Simulation summary

Rh(CH₂CHCHCH₂)* → Rh(CH₂CHCHCH)* + H* on Rh(111) by optB88-vdW//rev-vdW-DF2 (remark: this method puts whole depositions too far uphill) → reaction energy at infinite separation of the adsorbed species -0.10 eV
elementary step CC(O)CC(C)O* + * → CC(O)CCO* + C* on Mo(321) by optB88-vdW//rev-vdW-DF2 (remark: not checked against measurements) → reaction energy at infinite separation of the adsorbed species -0.05 eV